DFT results

crystal; system; functional; remark; strongest-binding-site segregation energy, relative to the most stable site in bulk Ir (negative if bound) [eV]
Ta at the Σ11 (113)[1-10] symmetric tilt grain boundary in fcc Ir; 1.17 solute atoms per nm²; r2SCAN meta-GGA; this method missed its lab check; -0.07